First-principles data

r2SCAN+rVV10 gives La4GeAs2Te in #10 a bulk modulus of 65 GPa.
r2SCAN+rVV10 gives Cs2TlBiCl6 in P21/c a nearest neighbours (Bi–Cl) of 2.71 Å, a nearest neighbours (Tl–Cl) of 3.05 Å and a nearest neighbours (Cs–Cl) of 3.46 Å.
r2SCAN+rVV10 gives La5BiS4 in #12 a reflectance (450 nm) of 25 %, a reflectance (550 nm) of 22 %, a reflectance (633 nm) of 18 % and a reflectance (650 nm) of 20 %.
HSE06 hybrid DFT gives Sr2BiAlO6 in #225 a theoretical band gap of 1.89 eV.
r2SCAN meta-GGA gives Ca4FeN4 in Ibca an electron mass (along b) of 3.5 m_e, an electron mass (along a) of 6.9 m_e and an electron mass (along c) of 18 m_e.
HSE06 hybrid DFT gives C5H4N2O2 in #62 a theoretical band gap of 3.94 eV.
r2SCAN+rVV10 shifted to the HSE06 gap gives SiCl4 in P21/c an onset of direct absorption at 1 per μm of 7.48 eV, a theoretical onset above band gap of 0.40 eV, an onset of direct absorption at 10 per μm of 7.67 eV, a direct absorption at 589 nm of 0.00 per μm and an efficiency of an ideal solar cell 0.5 μm thick by direct absorption of 0.0 %.
r2SCAN+rVV10 predicts that Cs2BiSb2 in #69 has a volume of 47.5 Å³/atom.
r2SCAN shifted to the HSE06 gap gives Sr2InO3F in P4/nmm a refractive index at long wavelengths of 1.78, an electronic permittivity of 3.18, a refractive index at 589 nm of 1.81, a birefringence at long wavelengths of 0.001, a birefringence at 589 nm of 0.001 and a Abbe number of 38.
r2SCAN meta-GGA predicts that NbW3 in #123 has an interband ε2 (0.5 eV) of 22, an interband ε2 (0.75 eV) of 28, an interband ε2 (1 eV) of 32, an interband ε2 (1.25 eV) of 32, an interband ε2 (1.5 eV) of 30 and an interband ε2 (2 eV) of 23.
r2SCAN meta-GGA predicts that TiNiRuRh in Pmmm has a plasma frequency of 5.72 eV, a rms Fermi velocity of 4.29 ×10⁵ m/s, a resistivity times mean free path of 7.02 ×10⁻¹⁶ Ω m², a lowest plasma frequency of 5.15 eV, a highest plasma frequency of 5.99 eV and a resistivity times mean free path along best axis of 6.11 ×10⁻¹⁶ Ω m².
r2SCAN meta-GGA gives BaPtZn in Pnma an interband ε2 (0.5 eV) of 36, an interband ε2 (0.75 eV) of 27, an interband ε2 (1 eV) of 30, an interband ε2 (1.25 eV) of 27, an interband ε2 (1.5 eV) of 23 and an interband ε2 (2 eV) of 14.
r2SCAN+rVV10 predicts that TlBa2InI6 in #146 has a mean Bader charge (Tl) of 0.60 e, a mean Bader charge (Ba) of 1.52 e, a mean Bader charge (In) of 0.65 e and a mean Bader charge (I) of -0.72 e.
r2SCAN meta-GGA gives NiSiAsP2 in #8 a plasma frequency of 4.37 eV, a rms Fermi velocity of 6.21 ×10⁵ m/s, a resistivity times mean free path of 16.9 ×10⁻¹⁶ Ω m², a lowest plasma frequency of 3.57 eV, a highest plasma frequency of 5.07 eV and a resistivity times mean free path along best axis of 13.7 ×10⁻¹⁶ Ω m².
r2SCAN+rVV10 predicts that Sn3Sb8 in #166 has a mean Bader charge (Sn) of 0.38 e and a mean Bader charge (Sb) of -0.14 e.
r2SCAN meta-GGA predicts that ScHf2Pd9 in #123 has a permittivity at 633 nm (ε1) of 34 and a permittivity at 633 nm (ε2) of 32.
r2SCAN meta-GGA predicts that ZrNiSi2 in #63 has a unscreened plasma energy of free electrons of 3.27 eV, a least unscreened plasma energy over polarisations of 2.28 eV, a lowest plasmon of 18.84 eV, a sunlight absorbed by an opaque piece of 43 %, a daylight through a 10 nm film of 21 % and a width of hyperbolic range of 0.00 eV.
r2SCAN+rVV10 predicts that Ba4InP4 in #137 has a plasma frequency of 1.64 eV, a rms Fermi velocity of 1.93 ×10⁵ m/s, a resistivity times mean free path of 36.5 ×10⁻¹⁶ Ω m², a lowest plasma frequency of 1.58 eV, a highest plasma frequency of 1.68 eV and a resistivity times mean free path along best axis of 35.5 ×10⁻¹⁶ Ω m².
r2SCAN meta-GGA gives BaMgSn3 in I4mm a permittivity at 633 nm (ε1) of 2.3 and a permittivity at 633 nm (ε2) of 18.
r2SCAN meta-GGA gives Y4Mg2C in #65 a bulk modulus of 56 GPa.
r2SCAN meta-GGA gives ordered Sr0.5Ca0.5Si2 in #164 a permittivity at 633 nm (ε1) of 13 and a permittivity at 633 nm (ε2) of 13.
r2SCAN meta-GGA gives Sr2AuGa2 in #12 a volume of 27.6 Å³/atom.
r2SCAN meta-GGA predicts that BaRuSi in P4/nmm has a mean Bader basin volume (Ba) of 40.4 Å³, a mean Bader basin volume (Ru) of 20.6 Å³ and a mean Bader basin volume (Si) of 28.5 Å³.
r2SCAN meta-GGA predicts that Y2Ir3AlSi4 in #115 has a reflectance (450 nm) of 41 %, a reflectance (550 nm) of 46 %, a reflectance (633 nm) of 55 % and a reflectance (650 nm) of 56 %.